First-principles data

Crystal & Space group & Case & Theory & Result & expt. \\
\hline
MgMo2O4 & F-43m & no spin & r2SCAN+U & computed smallest valence-to-conduction band separation at the same k-point 2.14 eV & - \\
Ag2HgSnSeS3 & Cm & - & hybrid DFT (HSE06) & computed smallest valence-to-conduction band separation at the same k-point 0.78 eV; computed Eg (with SOC) 0.78 eV & - \\
CaMg2As2 & P-3m1 & - & DFT (r2SCAN) & computed smallest valence-to-conduction band separation at the same k-point 2.35 eV & - \\
Ba2MnRuO6 & C2/m & - & hybrid DFT (HSE06) & computed smallest valence-to-conduction band separation at the same k-point 2.02 eV; mass per unit volume 6.58 g/cm³; signed distance to the hull of all other phases (positive above) -6 meV/atom & - \\
CaB2O6 & Immm & - & DFT (r2SCAN) & computed smallest valence-to-conduction band separation at the same k-point 4.47 eV & - \\
half-Heusler YNiBi & F-43m & - & hybrid DFT (HSE06) & computed smallest valence-to-conduction band separation at the same k-point 1.19 eV; computed Eg (with SOC) 0.16 eV & - \\
LuBiO4 & P2/c & - & hybrid DFT (HSE06) & computed smallest valence-to-conduction band separation at the same k-point 2.07 eV; computed Eg (with SOC) 2.06 eV & - \\
cubic InAs & F-43m & - & hybrid DFT (HSE06) & computed smallest valence-to-conduction band separation at the same k-point 0.35 eV; mass per unit volume 5.53 g/cm³; signed distance to the hull of all other phases (positive above) -290 meV/atom & band gap 0.35 eV (zincblende, 300 K), density 5.66 g/cm³ (sphalerite) \\
GaPSe4 & P-42c & - & hybrid DFT (HSE06) & computed smallest valence-to-conduction band separation at the same k-point 2.24 eV; computed Eg (with SOC) 2.17 eV & - \\
CeTeO5 & C2/c & - & hybrid DFT (HSE06) & computed smallest valence-to-conduction band separation at the same k-point 3.11 eV & - \\
SrPb3S4 & Pm-3m & - & hybrid DFT (HSE06) & computed smallest valence-to-conduction band separation at the same k-point 0.90 eV & - \\
SrAs2O6 & P-31m & - & hybrid DFT (HSE06) & computed smallest valence-to-conduction band separation at the same k-point 5.87 eV & - \\